Computed values

crystal; symmetry; expt.; method; result
triclinic sodium gadolinium fluoride; P1; -; DFT (r2SCAN); "D_calc 5.67 g cm⁻³; signed distance to the hull of all other phases (positive above) -33 meV/atom; cohesion energy 5.39 eV/atom"
η-manganese(II) nitride; I4/mmm; -; DFT (r2SCAN); "D_calc 6.05 g cm⁻³; signed distance to the hull of all other phases (positive above) -57 meV/atom; cohesion energy 4.44 eV/atom; density of states at the Fermi level 0.28 per eV per atom"
MnFeB; Ima2; -; DFT (r2SCAN); "D_calc 7.12 g cm⁻³; signed distance to the hull of all other phases (positive above) 87 meV/atom; cohesion energy 4.92 eV/atom; density of states at the Fermi level 0.56 per eV per atom"
orthorhombic strontium orthoplumbate; Pbam; -; DFT (r2SCAN); "D_calc 6.76 g cm⁻³; signed distance to the hull of all other phases (positive above) -41 meV/atom; cohesion energy 4.81 eV/atom"
rhombohedral Al₆C₃N₂; R-3m; density 3.04 g/cm³; DFT (r2SCAN); "D_calc 3.04 g cm⁻³; signed distance to the hull of all other phases (positive above) 101 meV/atom; cohesion energy 5.54 eV/atom"
tetragonal magnesium aluminate; P4₁22; "MgAl2O4 (Fd-3m): cohesive energy 6.101 eV per atom; MgAl2O4 (spinel, Fd-3m): density 3.55 g/cm³"; DFT (r2SCAN); "D_calc 3.65 g cm⁻³; signed distance to the hull of all other phases (positive above) 19 meV/atom; cohesion energy 6.13 eV/atom"
tetragonal Ag₈Cu₈Zn₈Sn₇OsSe₃₂; I-4; -; HSEsol; "D_calc 5.93 g cm⁻³; signed distance to the hull of all other phases (positive above) 50 meV/atom"
orthorhombic bismuth selenide; -; Bi2Se3 (tetradymite, R-3m): density 7.51 g/cm³; r2SCAN+D4; "D_calc 7.56 g cm⁻³; signed distance to the hull of all other phases (positive above) 12 meV/atom"
luzonite-type InGa₃As₄; -; -; r2SCAN+rVV10; "D_calc 5.43 g cm⁻³; signed distance to the hull of all other phases (positive above) 20 meV/atom; cohesion energy 3.40 eV/atom"
hexagonal Tm₃Mg₃ZnGa₂; P-62m; -; DFT (r2SCAN); "D_calc 6.72 g cm⁻³; signed distance to the hull of all other phases (positive above) -25 meV/atom; density of states at the Fermi level 0.36 per eV per atom"
tetragonal RbCO; I4/mmm; -; DFT (r2SCAN); "D_calc 3.40 g cm⁻³; signed distance to the hull of all other phases (positive above) 353 meV/atom; cohesion energy 4.64 eV/atom"
triclinic NpSe₂Br₂; P-1; -; r2SCAN+rVV10; "D_calc 5.93 g cm⁻³; signed distance to the hull of all other phases (positive above) 50 meV/atom; cohesion energy 3.98 eV/atom"